Within GLLB-SC, a 2D sheet of GeS$_2$Sn (space group #26) (2 layers) is found to have a computed smallest direct gap of 2.223 eV.
AlGaN$_2$ (space group #156) was studied in PBEsol, where its a-axis length equals 3.147 angstrom and its c-axis length equals 10.18 angstrom.
Within PBE, Co$_2$Mo$_3$Ta$_3$W (space group #146) is found to have a DOS near E$_F$ (about ±0.4 eV) of 0.958 states/eV per atom, a spin polarisation in the vicinity of the Fermi level of -3.28 %, a maximum site-projected spin moment of 1.371 μ_B and a ΔE$_{mix}$ vs. P3m1 TaWMo and P3m1 TaCoMo of 10.97 meV/atom.
the (10$\bar{1}$0) α-MgNa$_2$Pb surface (17.8 Å film) was studied in LDA, where its surface formation energy equals 0.82 J m⁻².